Within DD-RSH-CAM, the point defect Au_i in α-germanium(II) selenide in Pnma (remark: this charge state isn't settled) is found to have a distance from the Au atom to its nearest neighbour, Ge (charge +1) of 2.42 Å, a distance from the Au atom to its nearest neighbour, Ge (charge 0) of 2.43 Å and a distance from the Au atom to its nearest neighbour, Se (charge -1) of 2.49 Å.